Simulation summary

- Zr5Rh4Cu (space group P4/mmm), (110) surface, 9.3 Å film: SG4 (remark: doubtful: it includes the strain energy of another functional's geometry) surface energy γ 1.72 J m⁻²
- AgCuAlGaSe4 (space group Pm): optB88-vdW (remark: doubtful: it includes the strain energy of another functional's geometry) formation energy referenced to the Amm2 phases of AgCuAl₂Se₄ and AgCuGa₂Se₄ 1.078 meV per atom
- CoFe₂ (space group I4/mmm): EAM (force field) mean atomic volume 11.5 Å³ per atom
- NbTaZr₂Te₈ (space group P3̄m1), Sb_Te (site 1 of 4), on 1 of 24 sublattice sites: r2SCAN+SOC DOS within ~0.4 eV of E_F 0.480 states/eV per atom
- In₂TiHf₉ (space group P4/mmm), Ti_In⁰, supercell size: 24 atoms: r²SCAN mean outward relaxation of the nearest neighbours around the defect -0.041 Å, maximum host-atom displacement Δr_max 0.067 Å
- Cu₂SiO₃ (space group Cmc2₁): r²SCAN (remark: doubtful: it relaxed to a cell whose proportions differ from the given one's by over 8%) computed direct band gap 1.837 eV
- Sr4Cu4Si3Ge5 (space group Cm): HSE12s DOS within ~0.4 eV of E_F 0.267 states/eV per atom
- GaInSc₄Y₂C₂ (space group I4/mmm): HSE ω_max(Γ) of the simulation cell 551.2 cm^-1, formation energy referenced to the P4/mmm phases of YSc₂InC and YSc₂GaC 3.164 meV per atom, Poisson's ratio (Hill) 0.164, aggregate compressional wave velocity V_P 6.696 km s⁻¹, transverse elastic wave velocity in the polycrystal 4.243 km s⁻¹, Debye temperature (elastic) 512.4 K
- Rh₂MnZr(110) surface (space group Fm3̄m), 8.9 Å thick: GGA-PBEsol surface energy γ 1.98 J m⁻²
- Sr₃SeTe₂(001) surface (space group Immm), 6.9 Å thick: r²SCAN electron affinity (EA) 2.62 eV
- VNbI₆ (space group P3̄1m), Liᵢ⁰, 24-atom supercell, referenced to the pure elements: r2SCAN+D3(BJ) formation enthalpy -1.97 eV
- Pt₃Fe₈Mn (space group Cmmm), v_Pt⁰ (next to 10 Fe and 2 Mn), supercell size: 24 atoms: r²SCAN (remark: not the ground state) DOS within ~0.4 eV of E_F 0.731 states/eV per atom, degree of spin polarisation around E_F -65.33 %, net magnetic moment of the simulation cell (spin only) 57.95 μ_B, largest local magnetic moment (spin contribution) 3.798 μ_B
- InBr₂(001) surface (space group Pnna), 5.2 Å thick: HSE computed energy band gap 3.94 eV
- Sn3S2Se4, neutral Se-on-Sn antisite (next to 4 S and 2 Se) in a sheet, 27-atom cell: DFT-LDA electron affinity (EA) 5.27 eV
- Bi₂O₂ClBr (space group P4mm), two-dimensional crystal, 2 monolayers: r2SCAN+D3(BJ) electron effective mass m* 0.27 m₀
- Pb₅CdS₆ (space group C2/m): r²SCAN bulk modulus B_0 56 GPa
- sillimanite (Al₂SiO₅), Pt_Al (6-fold site), on 1 of 8 sublattice sites: r2SCAN+rVV10 substitutional energy 8.80 eV
- TiNb (space group P4/nmm), (001) surface, 12.8 Å film: r²SCAN average nearest-neighbor distance ⟨d_NN⟩ 2.794 Å, geometric slab thickness excluding atomic radii 11.19 Å, min. internuclear distance 2.768 Å
- HfSrO₃ (space group Pnma), Ba_Sr, on 1 of 8 sublattice sites: HSE (remark: doubtful: it includes the strain energy of another functional's geometry) substitutional energy 0.23 eV
- TlCs₂Sb (space group Imm2), Te_Sb, on 1 of 9 sublattice sites: r²SCAN substitutional energy -0.98 eV
- Pd2NiTe6 (space group P-31m), neutral Pd vacancy, 27-atom cell, from the pure elements: DFT-LDA (remark: doubtful: it includes the strain energy of another functional's geometry) formation enthalpy 1.73 eV
- Ba2YAg3Bi4 (space group P-4m2), neutral Y-on-Ba antisite, 30-atom cell: r2SCAN+SOC DOS within ~0.4 eV of E_F 0.407 states/eV per atom
- RhCaSiN (space group P4/nmm), N_Si⁰, supercell size: 32 atoms: GGA-PBEsol DOS within ~0.4 eV of E_F 0.188 states/eV per atom
- Sc₅SiTe₄(100) surface (space group I4/m), 18.2 Å thick: HSE12s WF 3.07 eV
- Au₅Pt₅Ba₂ (space group Pmmm), Ag_Au (6-fold site), on 1 of 10 sublattice sites: r2SCAN+SOC (remark: doubtful: it includes the strain energy of another functional's geometry) substitutional energy 0.28 eV
- K2HSBr (space group P21/m), (010) surface, 12.0 Å film: HSE surface energy γ 0.21 J m⁻²
- FeZrBr6 (space group C2/m): HSE (remark: doubtful) computed largest eigenvalue gap in the neighborhood of the Fermi level 3.401 eV
- Y₄CS₃ (space group I4/mmm), N_S (site 1 of 2), on 1 of 12 sublattice sites: DFT-LDA DOS within ~0.4 eV of E_F 0.272 states/eV per atom
- CoPbO6At (space group P312), (11-20) surface, 5.2 Å film: SOGGA electron affinity (EA) 5.30 eV
- CuCs₅Sb₂(101̄0) surface (space group R3̄m), 9.2 Å thick: r2SCAN+rVV10 (remark: doubtful: the result may have an error that comes from the set-up or the analysis) electron affinity (EA) 1.56 eV
- rock-salt TiN, Li_Ti, on 1 of 16 sublattice sites: r2SCAN+rVV10 DOS within ~0.4 eV of E_F 0.386 states/eV per atom
- SnAl₈Sr₉Si₁₈ (space group C2/m), widely separated impurity pair: GGA-PBEsol DOS within ~0.4 eV of E_F 0.240 states/eV per atom, E_int of the pair (< 0 for attraction) 0.098 eV